| crystal | symmetry | case | method | result |
|---|---|---|---|---|
| CsKCO3 | P63/mmc | - | G₀W₀@r2SCAN (with r2SCAN's spin-orbit coupling added) | computed spin-orbit-corrected G0W0 minimum direct gap 7.37 eV; computed G0W0+SOC direct–fundamental gap difference 0.00 eV |
| Lu2O2S | P-3m1 | temperature: 300 | Boltzmann equation in r2SCAN | average lattice thermal conductivity at 300 K (r2SCAN) 14.8 W/mK |
| In4Sr | Imma | - | r²SCAN | magnetic moment 0.00 μ_B/atom |
| La2CCl | P6_3/mmc | - | r²SCAN | density 5.68 g cm⁻³; signed distance to the hull of all other phases (positive above) 6 meV/atom; cohesion energy 5.45 eV per atom; D(EF) 0.43 per eV per atom |
| Cu3TlSe2 | C2/m | - | r2SCAN+rVV10 | formation energy per atom -0.24 eV per atom |
| Ga2SiF6 | Fm-3m | - | HSE06 | computed energy gap 5.38 eV |
| TlRbBr3 | Fm-3m | - | r2SCAN+rVV10 | density 4.62 g cm⁻³; signed distance to the hull of all other phases (positive above) 60 meV/atom; cohesion energy 2.73 eV per atom |
| Rb2CdTiO4 | I-4 | - | LDA | formation energy per atom -2.28 eV per atom |
| CrSBr | P42/mmc | - | r2SCAN, averaged at 300 K | direction-averaged hole mass 0.89 m_0 |
| BaMg2PbSn | P4/nmm | - | r2SCAN+rVV10 | formation energy per atom -0.56 eV per atom |
| LuInGa2 | P4/mmm | - | PBEsol | phonon-limited resistivity along the most conductive direction at 300 K 9.32 micro-ohm cm; ratio of the largest to the smallest principal resistivity 1.45; square-wire resistivity ρ (w = 8 nm, T = 300 K) 19.6 micro-ohm cm |
| BeSc3C4 | Immm | - | PBEsol | lowest zone-centre optical mode frequency 217 1/cm; ω_max(Γ) without LO-TO splitting 1151 1/cm; RMS phonon frequency 494 1/cm |
| ordered SrSe0.5S0.5 | R-3m | - | a calculation of effective masses (r2SCAN on HSE06's structure, without spin-orbit coupling) | hole effective mass in the lightest direction 0.84 m_0; effective hole mass mh* along the direction of largest mass 1.06 m_0; energy separation between the highest and second-highest valence bands at the VBM k-point 0.00 eV; minimum vertical separation between the two lowest conduction bands near the CBM (r2SCAN) 2.53 eV; minimum VB1–VB2 splitting over states near the VBM 0.00 eV; energy separation between the CBM and the opposite-spin conduction band edge 0.00 eV |
| PbSr2Na2O5 | Cm | - | r²SCAN | V/N 14.9 Å³ per atom |
| Ta2SrNa2O7 | I4/mmm | - | r²SCAN | V/N 13.1 Å³ per atom |
| TcMoB2C | P6_3mc | - | LDA | TDDFT absorption depth at 30.4 nm 13.1 nm; TDDFT absorption depth at 58.4 nm 5.7 nm; reflectivity at 30.4 nm (TDDFT) 1.12 %; reflectivity at 58.4 nm (TDDFT) 37.9 % |